Calculated properties

With HSE06 on r2SCAN+rVV10 geometries, we obtain for a free-standing (001) film of 6 cation layers cut from monoclinic (P21/c) Hf0.5Zr0.5O2 (Hf and Zr in alternate planes, at -1.5% biaxial strain, bare) (remark: not checked against measurements; the k-mesh can miss a band edge) an electron affinity (from the bulk band edge, face with the higher vacuum level) of 3.16 eV and an electron affinity (from the bulk band edge, face with the lower vacuum level) of 3.05 eV.